First-principles data

A sheet of Nb3S4Se2 was studied in DFT-PBE (remark: doubtful), where its work function equals 5.73 eV.